Computed values

r2SCAN+D3(BJ) gives NbW3S6Se2 (Imm2) (remark: doubtful) a density of states within about 0.4 eV of the Fermi level of 0.253 states/eV per atom. SCAN+rVV10 gives the (001) surface of MgB4 (Pnma) (7.4 Å film) (remark: doubtful: the gap is so narrow that the bands may be crossed or inverted) a calculated smallest direct gap of 0.850 eV. SCAN+rVV10 predicts that BaSrMg10Ni4 (C2/m) (remark: doubtful: it includes the strain energy of another functional's geometry) has a formation energy of -0.1 eV/atom. HSE06 hybrid DFT gives the point defect V_Hg× (site 1 of 2) in CdHg4ZnS6 (Cm) (36 atoms/cell) a calculated widest gap near the Fermi level of 1.241 eV and a calculated gap between filled and empty levels of 0.000 eV.